Simulation summary

Within r²SCAN, TbBiCu2O2S2(110) (space group P4mm, no. 99) is found to have a surface energy of 0.97 J/m2.